Simulation summary

rev-vdW-DF2 on r2SCAN+rVV10 geometries gives the reaction Ge-O + HF → Ge-F + H-O of one molecule with one Ge-O bond in GeO2 (amorphous) (for one 1.76 Å Ge–O bond chosen for its low-energy transition state, attacked Ge coordinated by 4 O, leaving O by 2 Ge, Ge–O–Ge angle 110°) (remark: barely checked against measurements; a learned potential made the glass; other bonds change too; probably about 0.2 eV too low, to judge by coupled cluster on molecules; the attacked bond doesn't fully break) an E_act with respect to the molecule's most favorable state next to the bond of 0.64 eV.

HSE06-D3(BJ)//r2SCAN+rVV10 with a ωB97M-V cluster correction gives the etch step (*O)2SiF2 + CHF3(g) → (*O)SiF3 + *OCHF2 (CHF3 breaking the Si-O back bond; once the site has reacted with 1 HF) on SiO2(101) (α-cristobalite, 4.9 F/nm²) (simulation box with 1.63 nm² in-plane area) (remark: r2SCAN+rVV10 missed its lab check on barriers) a ΔE‡ relative to the adsorbed reactants of 2.84 eV, a transition-state energy relative to the separated reactants of 2.63 eV, an Ea,rev of 2.43 eV and an effective barrier (largest energy rise from an earlier to a later state along the pathway) of 2.84 eV.

HSE06-D3(BJ)//r2SCAN+rVV10 predicts that the etch step *Hf + *OH + HF(g) → *Hf-F + H2O(g) (HF turning OH into H2O) on hydroxylated monoclinic HfO2(-111), OH_t = 2.3 nm⁻² and OH_br = 2.3 nm⁻² (t = terminal, br = bridging) (periodic surface cell, 1.31 nm² in area) (remark: not checked against measurements; a barrierless path may exist; a higher saddle may lie on the way; a lower path may exist; the saddle covers only a later part of the step) has an activation energy from the initial state of 0.11 eV and a transition-state energy relative to the separated reactants of -1.35 eV.

r2SCAN+rVV10 gives the reaction C4H10O3P* + H2 → BuPO3H2 + H* at a full inhibitor layer of butylphosphonic acid (bound by BuPO3H2 → PC4H10O3* + ½ H2; 5.7 per nm²) on bare Ru(0001) slab (1.57 nm² of surface per supercell) (remark: this method missed its lab check on layers' densities and losses; includes a rearrangement of the surface) a transition-state energy relative to the adsorbed state of 0.77 eV.

rev-vdW-DF2//r2SCAN+rVV10 predicts that the etch step (*N)2(*NH)SiCl + HF(g) → (*N)2SiClF···*NH2 (HF adding across the Si-N back bond (to *NH)) on β-Si3N4(0001) surface with 6.0 NH2 groups and 6.0 NH groups per nm² (simulation box with 1.50 nm² in-plane area) (remark: r2SCAN+rVV10 missed its lab check on barriers) has a ΔE‡ relative to the adsorbed reactants of 1.46 eV, a transition-state energy relative to the separated reactants of 0.76 eV and an Ea,rev of 0.54 eV.

HSE06-D3(BJ)//r2SCAN+rVV10 with a ωB97M-V cluster correction predicts that the reaction Cl* + H* → HCl(g) (recombinative desorption) with one atom from each of two neighbouring top atoms that aren't dimerised (GeH-Cl and GeH-H) on otherwise H-terminated Ge(001)-(2×1) (slab model with a 2.56 nm² lateral cell) (remark: r2SCAN+rVV10 missed its lab check on barriers; a lower path may exist) has an activation energy of 2.27 eV and a reverse activation energy from the adsorbed products of 1.83 eV.

HSE06-D3(BJ)//r2SCAN+rVV10 gives the etch step (*Si)2(*SiH)SiH + HF(g) + NH3(g) → (*Si)2(*SiH)SiF + H2(g) + NH3(g) (HF replacing H, with NH3 as the proton's relay) on Si(100)-(2×1), with one H on each dimer atom (1.18 nm² cell) (remark: r2SCAN+rVV10 missed its lab check on barriers; a barrierless path may exist; a higher saddle may lie on the way; the saddle covers only a later part of the step) an intrinsic barrier from the adsorbed state of 0.60 eV and a transition-state energy relative to the separated reactants of -0.27 eV.

HSE06-D3(BJ)//r2SCAN+rVV10 gives the reaction P (second layer) + Si (top layer) → P (top layer) + Si (second layer) (direct exchange between the top two layers; the two bonded atoms swap places directly, with no adatom or vacancy to help) on clean Si(001)-(2×1) under −3.0% biaxial strain (slab model with a 2.22 nm² lateral cell) (remark: not checked against measurements) an activation energy of 1.48 eV and an Ea,rev of 2.13 eV.

r2SCAN+rVV10 predicts that the reaction O-H* + O-Ti(OiPr)3* → (O)2Ti(OiPr)2* + iPrOH (later ligand exchange; following O-H* + Ti(OiPr)4 → O-Ti(OiPr)3* + iPrOH; the grafted Ti is bonded to one O and one OH of the surface) on a-InGaZnO4 with 6.9 OH/nm² (slab model with a 1.16 nm² lateral cell) (remark: this method missed its lab check on barriers; a higher saddle may lie on the way; one patch of a glass that a learned potential made) has an activation energy of 0.66 eV, a reverse activation energy from the adsorbed products of 0.54 eV and an Ea,overall incl. desorption (largest energy increase from any state to a later one) of 1.09 eV.

ωB97M-V//r2SCAN+rVV10 gives the reaction O-H* + AlMe3 → O-AlMe2* + CH4 (first ligand exchange) on a-Ta2O5 with 4.7 OH/nm² (slab model with a 1.27 nm² lateral cell) (remark: r2SCAN+rVV10 missed its lab check on barriers; one patch of a glass that a learned potential made) a forward reaction barrier from the adsorbed state of 0.43 eV, a transition-state energy relative to the separated reactants of -1.30 eV and a reverse activation energy from the adsorbed products of 1.76 eV.

optB88-vdW//r2SCAN+rVV10 predicts that the reaction Ta(NMe2)5 → Ta(NMe2)4* + NMe2* (with further changes of bonds; Ta(NMe2)5 = pentakis(dimethylamido)tantalum) on Cu2O(100) slab with 5.6 bridge-bonded OH per nm² (native Cu oxide model) (1.43 nm² of surface per supercell) (remark: r2SCAN+rVV10 missed its lab check on barriers; the saddle may be that of another motion) has a transition-state energy relative to the adsorbed state of 0.59 eV and a transition-state energy relative to the separated reactants of -0.63 eV.

RPBE//r2SCAN+rVV10 gives the etch step (*C)3Si(OH) + HBr(g) → (*C)3SiBr + H2O(g) (HBr replacing OH) on 4H-SiC(0001) with one OH bonded to every surface silicon atom (simulation box with 0.98 nm² in-plane area) (remark: r2SCAN+rVV10 missed its lab check on barriers; a higher saddle may lie on the way; on the hexagonally stacked one of this polytype's two terraces; the saddle covers only a later part of the step; the saddle may be that of another motion) a ΔE‡ relative to the adsorbed reactants of 2.26 eV, a transition-state energy relative to the separated reactants of 2.31 eV and an effective activation energy Ea,eff (largest rise from any state to any subsequent state, desorption included) of 2.31 eV.

rev-vdW-DF2//r2SCAN+rVV10 predicts that the etch step *RhF2 + *F → RhF3(g) (the Rh is an adatom, and takes F from the terrace) on Rh(111) bearing 9.1 terrace F per nm² (periodic surface cell, 0.99 nm² in area) (remark: not checked against measurements; a higher saddle may lie on the way; its electronic state is in doubt; r2SCAN+rVV10's magnetism here may be an artefact) has an activation energy of 0.10 eV and a reverse activation energy from the adsorbed products of 0.07 eV.

ωB97M-V//r2SCAN+rVV10 gives the reaction N-H* + Ru(PhEt)(Et-chd) → N-Ru(PhEt)(Et-chd·H)* (Ru(PhEt)(Et-chd) = (1-ethyl-1,4-cyclohexadiene)(ethylbenzene)ruthenium) on AlN(0001), with NH2 on three in four of the top Al atoms and NH3 on the rest (1.00 nm² cell) (remark: r2SCAN+rVV10 missed its lab check on barriers; a lower path may exist; crowded by its periodic images; the polar slab has an unscreened field) a transition-state energy relative to the adsorbed state of 3.09 eV.

r2SCAN+rVV10 gives the reaction phenol → C6H5O* + H* (by C-H scission) on bare Mo(110) (1.12 nm² cell) (remark: this method missed its lab check on barriers) a transition-state energy relative to the adsorbed state of 0.95 eV and a transition-state energy relative to the separated reactants of -2.05 eV.

RPBE//r2SCAN+rVV10 predicts that the ligand transfer F* + Al(CH3)3 → CH3* + AlF(CH3)2, which hands CH3 to a top Al atom (originally bonded to 5 F) on α-AlF3 (11-20) surface (periodic surface cell, 1.39 nm² in area) (remark: r2SCAN+rVV10 missed its lab check on barriers; a higher saddle may lie on the way) has an intrinsic barrier from the adsorbed state of 0.13 eV, a transition-state energy relative to the separated reactants of -0.53 eV, a reverse activation energy from the adsorbed products of 0.40 eV and an Ea,overall (largest rise from any state to a later one, incl. desorption) of 0.71 eV.

rev-vdW-DF2//r2SCAN+rVV10 predicts that the reaction SiH2Cl2(g) → SiH2Cl* + Cl* (dissociative adsorption) at the two atoms of one dimer (bare Si and bare Si) on H-precovered Si(001)-(2×1), reaction site excepted, with one Sb atom in the subsurface directly under the site (slab model with a 2.36 nm² lateral cell) (remark: r2SCAN+rVV10 missed its lab check on barriers) has a forward reaction barrier from the adsorbed state of 0.37 eV, a transition-state energy relative to the separated reactants of -0.01 eV, an Ea,rev of 1.43 eV and an overall reaction barrier, maximum energy rise from any state to a subsequent state of 0.37 eV.

RPBE//r2SCAN+rVV10 gives the reaction Si2H5* → SiH* + SiH4(g) (elimination from an adsorbed fragment; the group's SiH3 leaves with one of its own H atoms) at two bonded surface atoms (Ge-Si2H5 and Ge-H) on otherwise H-terminated Si(110) (slab model with a 1.25 nm² lateral cell) (remark: not checked against measurements; no saddle was found) an activation energy of 1.59 eV.

rev-vdW-DF2//r2SCAN+rVV10 gives the reaction FC6H4NH2 → C6H5FN* + H* (by C-H scission) on bare W(110) slab (1.13 nm² of surface per supercell) (remark: r2SCAN+rVV10 missed its lab check on barriers) a transition-state energy relative to the adsorbed state of 0.87 eV and a transition-state energy relative to the separated reactants of -2.19 eV.

r2SCAN+rVV10 gives the reaction Mo(CO)6 → Mo(CO)5* + CO* (dissociative adsorption) on bare Cu(111) (0.88 nm² cell) (remark: this method missed its lab check on barriers; no saddle was found) an activation energy from the start of the reaction path of 0.00 eV.

r2SCAN+rVV10 predicts that the reaction Hf-O + H2O → Hf-OH + H-O of one molecule with one Hf-O bond in HfAl2O5 (amorphous) (one Hf–O bond (2.07 Å, chosen for a low saddle-point energy), Hf under attack 7-fold coordinated by O, leaving O shared by 2 Al and 1 Hf at 103° and 104° to the bond) (remark: barely checked against measurements; a learned potential made the glass; other bonds change too; probably about 0.2 eV too low, to judge by coupled cluster on molecules; the search is unsure in glasses with a metal; the attacked bond doesn't fully break) has an E_act with respect to the molecule's most favorable state next to the bond of 0.42 eV.

RPBE//r2SCAN+rVV10 predicts that the reaction Mo(NMe2)4 → C8H23MoN4* + H* (by C-H scission; Mo(NMe2)4 = tetrakis(dimethylamido)molybdenum) on bare Co(0001) slab (0.84 nm² of surface per supercell) (remark: r2SCAN+rVV10 missed its lab check on barriers; crowded by its periodic images) has a transition-state energy relative to the adsorbed state of 0.65 eV and a transition-state energy relative to the separated reactants of 1.43 eV.